Simulation summary

With HSE06 on r2SCAN geometries, we obtain for a Zn atom (bonded to 4 O; 2.91 Å from the defect) at an O vacancy (charge +2; the missing O was bonded to 2 Ga and 1 Zn; nearest metals Zn at 1.8 Å, Ga at 2.2 Å, Ga at 2.3 Å, Zn at 2.9 Å and Zn at 3.4 Å) in InGaZnO4 in the amorphous phase (remark: such values missed their lab check; a learned potential made the glass) a QCC C_Q for Zn-67 of -21.1 MHz.
Calculations on a shorted capacitor of polar (Pca21) Hf0.5Zr0.5O2 (001) between IrAl(110) electrodes (8 cation planes thick, ordered alloy, CsCl-type IrAl strained to fit the film, abrupt single-domain model, polarization counted from cubic fluorite, polarized from bottom to top, with one O vacancy in the outermost layer at the top interface, one per 79 Å², neutral cell, planes counted from the interface that the polarization points away from) with r2SCAN+rVV10 (remark: not checked against measurements) yield a defect-induced band-edge shift in cation plane 7 (referenced to EF) of -0.19 eV and a defect-induced band-edge shift in cation plane 8 (referenced to EF) of -0.12 eV.
With PBEsol ΔSCF on r2SCAN+rVV10 geometries, we obtain for a surface Mg atom (bonded to 5 O, and to N of the adsorbate; level with the adsorbate-free surface's top heavy atom) beside intact adsorbed trisilylamine on bare (100) face of MgO (adsorption density 0.71 nm⁻²) (remark: its lab check passed, but had no case like this; its calibration, in a metal, may not carry over; at best metastable, as a reacted form is lower) a binding energy Eb of the magnesium 2p3/2 level with respect to the vacuum level of the surface without adsorbates (calibrated to one measured line) of 53.60 eV.
Calculations on the bond scission of adsorbed SiHF3 that gives SiF3* and H* on iridium (211) with optB88-vdW//rev-vdW-DF2 (remark: the same calculation in rev-vdW-DF2 missed its lab check; it probably has a faster way to split; DFT didn't follow the whole path) yield a forward barrier Ea,fwd, referenced to the adsorbed reactant of 0.68 eV and a transition-state energy relative to the gas-phase reactant of 0.34 eV.
With detailed balance with unit sticking on rev-vdW-DF2, we obtain for N2H4 on N-terminated ε-TaN(10-11) (remark: this method missed its lab check on binding energies) a log10 of the desorption rate constant in s⁻¹ at 200 °C of -3.4, a log10 of the desorption rate constant in s⁻¹ at 300 °C of 0.2 and a log10 of the desorption rate constant in s⁻¹ at 400 °C of 2.7.
With r2SCAN+rVV10, we obtain for initially bare anatase TiO2(101), after adsorbing 2.6 HCl per nm² (1.16 nm² cell) a nbb,broken per simulation cell of 0.0.
With r2SCAN+rVV10, we obtain for a loss peak (mostly the N-H stretch of weakly hydrogen-bonded NH bonded to two Si) in the infrared difference spectrum (after less before, reacting groups only, field normal to the surface, 20 cm-1 line width) of the step N-H* + Si(nPr)Cl3 → N-Si(nPr)Cl2* + HCl on β-Si3N4(0001) surface terminated with 6.0 NH2 and 6.0 NH per nm² (cell area 1.5 nm²) (remark: such values missed their lab check in r2SCAN+rVV10; the product may have lower forms) a harmonic frequency ω of 3395 cm^-1.
Calculations on a F dopant on an O site in HfO2 [#29] (site 4a, first shell 3 × Hf and 1 × O at 2.21 Å on average, μi = μi(elemental)) with DFT-HSE06 (remark: not checked against measurements) yield a formation energy (EF = Eg/2) of -0.73 eV, a most stable charge state with the Fermi level at midgap of 1 e, a defect formation energy at the valence band maximum (q = +1) of -3.77 eV and a defect formation energy at the valence band maximum (q = -1) of 7.30 eV.
With HSE06 on r2SCAN geometries, we obtain for an O atom (bonded to 3 Ga; 2.83 Å from the defect) at an O vacancy (charge +2; the missing O was bonded to 3 Ga; nearest metals Ga at 2.2 Å, Ga at 2.2 Å, Ga at 2.8 Å, Ga at 3.3 Å and Zn at 3.4 Å) in a-GaZnO (Ga:Zn = 2:1) (remark: such values missed their lab check; a learned potential made the glass; includes a lasting rearrangement of the glass) a C_Q(¹⁷O) of 6.80 MHz.
With RPBE//rev-vdW-DF2, we obtain for Al(CH3CH(CH2)CH3)Cl2 adsorbate on Al3Ta(110) with Al termination (remark: the same calculation in rev-vdW-DF2 missed its lab check) an adsorption energy ΔE_ads (exothermic negative) of -0.97 eV and a ΔEf [Al(s), CH4(g), HCl(g), H2(g) reference] of 0.09 eV.
Calculations on AlHMe2 adsorbed on bare RuAl(110) (molecularly adsorbed at 1.00 per nm²) with rev-vdW-DF2 (remark: the same calculation in r2SCAN+rVV10 missed its lab check; partly dissociated, with a bond stretched by over 18%; counts from the monomer, though the vapour can be largely dimers; at best metastable, as a reacted form is lower in r2SCAN+rVV10) yield an adsorbate binding energy Eb (more negative = stronger binding) of -2.60 eV.
Calculations on the reaction ZrCl3(OSiH3)(g) + e⁻ → ZrCl3⁻(g) + SiH3O(g) with ωB97M-V//ωB97X-D3(BJ) (remark: not checked against measurements; a ground state's spin is unsure) yield a 0 K thermochemical limit for the reaction of 4.23 eV.